DFT results

formula	space group	system	functional	result	measured
HfPtGe₂(100) surface	Pmn2₁	7.7 Å thick	DFT (PBEsol)	E_vac − EF 4.3 eV	-
HfTiS4	P2/m	sheet, 2 layers	PBE+D3(BJ)	ionization potential (IP) 6.0 eV	-
antiperovskite Sr3SnO	Pm-3m	Sb substituting for Sn, 1 in 7	DFT (PBEsol)	a 5.087 angstrom; avg. dopant–NN distance (12 neighbors) 3.621 angstrom; relative change in mean atomic volume -0.299 %	-
Ag(111) surface	-	4.8 Å thick	DFT (PBE)	average nearest-neighbour interatomic distance 2.933 angstrom; distance between the top and bottom atomic planes of the slab 2.425 angstrom; shortest nearest-neighbor distance 2.933 angstrom	-
Ga₂SeS	P6₃mc	nanosheet, number of layers: 4	HSE06@PBE	calculated Eg 2.0 eV	-
MoRuNi(001) surface	C2/m	18.0 Å thick	r2SCAN meta-GGA	average nearest-neighbour interatomic distance 2.534 angstrom; distance between the top and bottom atomic planes of the slab 16.19 angstrom; shortest nearest-neighbor distance 2.451 angstrom	-
Ru₂Pt	R32	Cu_{Ru} (next to 6 Pt and 6 Ru), sublattice concentration 1/16	DFT (PBEsol)	substitution energy E_sub 0.5 eV	-
α-cristobalite SiO₂(100) surface	P4₃2₁2	7.6 Å thick	MACE-MPA-0+D3(BJ) (machine-learned potential)	surface energy per unit area 0.8 J m-2	SiO2 (amorphous): mean surface energy 0.259 J/m² (296 K, surface in air, HF solution calorimetry)